Computed values

formula  system  functional  length of the C–Mg bond formed in the reaction, in the product geometry [angstrom]
(10-14) MgCl₂  ligand transfer Cl* + Zn(CH3)2 → CH3* + ZnCl(CH3), which hands CH3 to a top Mg atom (originally bonded to 5 Cl), 1.56 nm^2 surface supercell  r2SCAN+rVV10  2.24